r²SCAN run on ZrFe2Ge2 in I4/mmm finished: atomic volume = 15.4 Å3/atom
r2SCANh run on KSr2Ni2O6 in P-1 finished: calculated direct gap Eg^dir = 2.21 eV, ρ = 5.04 g/cm3, decomposition energy (negative if stable) = 41 meV/atom
r²SCAN run on VCu2Zn in P4/mmm finished: ρ = 8.10 g/cm3, decomposition energy (negative if stable) = 10 meV/atom, cohesive energy (E_coh) = 3.54 eV/atom, density of states at the Fermi level = 0.44 per eV per atom
r²SCAN run on PdB3 in P-1 finished: calculated Eg = 0.00 eV
r2SCAN+rVV10 run on InSbSiSe5 in Pc finished: ρ = 5.01 g/cm3, decomposition energy (negative if stable) = 17 meV/atom, cohesive energy (E_coh) = 3.45 eV/atom
r²SCAN run on Mg3IrO6 in P2_1/c finished: magnetic moment per atom = 0.00 μ_B/atom
r2SCAN+rVV10 run on Zr3Se5 in C2/m finished: ρ = 5.77 g/cm3, decomposition energy (negative if stable) = -7 meV/atom, cohesive energy (E_coh) = 5.53 eV/atom, density of states at the Fermi level = 0.37 per eV per atom
r²SCAN run on Ti4Cr2InSn in P-4m2 finished: shear modulus of elasticity = 51 GPa, Young's modulus = 132 GPa
r²SCAN run on Hf2TaC2N in P4/nmm finished: bulk elastic modulus = 285 GPa
r2SCAN+rVV10 run on LaYHfSe5 in P21/c finished: formation energy from the elements = -2.00 eV/atom
r2SCAN+rVV10 run on RuRhInSb4 in P4mm finished: atomic volume = 22.8 Å3/atom
r²SCAN run on ZrTiCr2Mn2 in Imm2 finished: atomic volume = 15.4 Å3/atom
r2SCAN+rVV10 run on Au5SbS4 in P-1 finished: atomic volume = 22.9 Å3/atom
r²SCAN run on Be23Si5N22 in Pmm2 finished: bulk elastic modulus = 239 GPa
r²SCAN run on VMo4N6 in P6322 finished: shear modulus of elasticity = 174 GPa, Young's modulus = 430 GPa
r2SCAN+rVV10 run on Nb2MoO6 in C2 finished: ρ = 6.15 g/cm3, decomposition energy (negative if stable) = 63 meV/atom, cohesive energy (E_coh) = 6.65 eV/atom, density of states at the Fermi level = 0.18 per eV per atom